Simulation summary

When a Tc atom occupying a Si lattice site in beta-Si3N4 (charge +2, spin 1/2, about Cs symmetry, nucleus: Si with 4 N at 1.70 to 1.81 Å, 3.09 Å from the atom with the most spin, mean of 2 alike) is calculated with r2SCAN on HSE06 geometries (remark: the isotropic part lacks core polarization), the A_iso(²⁹Si) is -22.2 MHz and the ²⁹Si anisotropic HFCC A_aniso (A∥ = A_iso + 2A_aniso) is -1.78 MHz.
When B on C's site next to Ga on Si's site in 4H-SiC (P63mc) (4H polytype, charge -1, spin 1/2, on the hexagonal site of Si and the quasi-cubic site of C, about Cs symmetry, nucleus: Si with 3 C at 1.89 to 1.90 Å and 1 B at 1.91 Å, 1.91 Å from the atom with the most spin, mean of 2 alike) is calculated with HSE06 hybrid DFT (remark: the isotropic part lacks core polarization), the A_iso(²⁹Si) is 17.8 MHz and the ²⁹Si anisotropic HFCC A_aniso (A∥ = A_iso + 2A_aniso) is -2.30 MHz.